Simulation summary

formula	system	theory	d(Zr–F) of the new bond in the product [Å]
(101) surface of α-cristobalite SiO₂ with a single-silanol density of 4.9 nm⁻²	etch step (*O)3Zr(OH) + HF(g) → (*O)3ZrF + H2O(g) (HF replacing OH; Zr in place of the reacting Si atom), cell area 1.63 nm²	r²SCAN+rVV10	1.92